Computed values

compound; symmetry; system; method; remark; result
α-quartz silica; -; Sc substituting for Si (ScSi), charge +1, spin 1, about C1 symmetry, nucleus: O with 2 Si at 1.62 Å, 5.2 Å from the atom with the most spin; r2SCAN on HSE06 geometries; a lower, rearranged state exists; "quadrupole coupling eQVzz/h of ¹⁷O -4.53 MHz; net spin on the atom (in its Voronoi cell) 0.116 electrons"
monoclinic HfO2; P21/c; interstitial Ru, charge +1, spin 1/2, about Ci symmetry, nucleus: O with 4 Hf at 2.15 to 2.28 Å, 2.67 Å from the atom with the most spin, mean of 2 alike; hybrid DFT (HSE06); the sign means little, as η is near 1; "quadrupole coupling eQVzz/h of ¹⁷O 1.12 MHz; field-gradient asymmetry η 0.91"
IGZO; P2/m; Cr substituting for Ga (CrGa), Ga and Zn ordered in rows, charge 0, spin 3/2, about Cs symmetry, nucleus: O with 1 Ga at 1.86 Å, 1 Cr at 1.94 Å and 1 Zn at 2.01 Å, 1.94 Å from the atom with the most spin, mean of 2 alike; r2SCAN on HSE06 geometries; -; "quadrupole coupling eQVzz/h of ¹⁷O 4.53 MHz; net spin on the atom (in its Voronoi cell) 0.043 electrons"
alpha-alumina; -; Mg substituting for Al (MgAl), charge +1, spin 1, about C1 symmetry, nucleus: O with 3 Al at 1.84 to 1.92 Å and 1 Mg at 1.96 Å, 4.25 Å from the atom with the most spin; PBEsol on HSE06 geometries; the sign means little, as η is near 1; quadrupole coupling eQVzz/h of ¹⁷O 1.54 MHz